* a-SiO2 slab with 4.1 surface OH per nm², reaction [C11H19O2]* + HfCp(NMe2)3 → NMe2* + [C11H19O2]Hf(C5H5)(NMe2)2 (HfCp(NMe2)3 = (cyclopentadienyl)tris(dimethylamido)hafnium) at a full inhibitor layer of 2,2,6,6-tetramethyl-3,5-heptanedione (enol) (bound by Hthd + OH* → C11H19O2* + H2O; 1.4 per nm²), 1.45 nm² surface unit cell, gas-phase pressure of 10 Pa: transition-state theory on ωB97M-V//r²SCAN+rVV10 (remark: not checked against measurements; from a constrained structure, not a true saddle; one patch of a glass that a learned potential made; the final products' energy is unknown; the reference layer relaxed to a lower form; the slab has a lower form; with estimated vibrations) log10 of the net rate per site in s⁻¹, ignoring competing reactions (150 °C) -44.2, log10 of the net rate per site in s⁻¹, ignoring competing reactions (250 °C) -36.8, log10 of the net rate per site in s⁻¹, ignoring competing reactions (350 °C) -31.8